Calculated properties

When unstrained AlP (F-43m) is measured, the band gap is 2.45 eV (300 K).
Task: estimate the GW (G₀W₀@PBE) result for AlP in P6_3mc, no. 186 (in the AlAs lattice).
Answer: calculated band gap 2.83 eV

Task: estimate the PW91 result for Ga5AlAs6 in P3m1 (+2.4% biaxial strain in the (0001) plane).
Answer: calculated band gap 0.24 eV

Task: estimate the HSE06@PBE result for delafossite AgTaN2 in R-3m (+2% biaxial strain in the (0001) plane).
Answer: calculated band gap 2.00 eV

In the lab, ZrO2 (phase not stated) shows a band gap of 5.8 eV (indirect).
Task: estimate the DFT (PBEsol) result for ferroelectric orthorhombic ZrO2.
Answer: calculated band gap 3.87 eV

Q: What does DFT (PBEsol) give for GeSi3 in R3m?
A: The calculated band gap is 0.42 eV.

Q: What does PW91 give for InGaO2 in R3m?
A: The calculated band gap is 0.00 eV.

Q: What does DFT (PBE) give for LiPtF6 in R-3 (-1% uniaxial strain along [0001])?
A: The calculated band gap is 0.00 eV.

Q: What does DFT-LDA give for CoNiB in Fmmm, no. 69 (pressurized to 4 GPa)?
A: The calculated band gap is 0.00 eV.